CdSc4Ir2 (space group R-3m)
functional: r2SCAN
ρ: 8.123 g/cm^3
average nearest-neighbour interatomic distance: 2.732 angstrom
cell parameter a: 4.654 angstrom
c: 22.12 angstrom
average nearest-neighbor distance at the 14-coordinate Cd site: 3.050 angstrom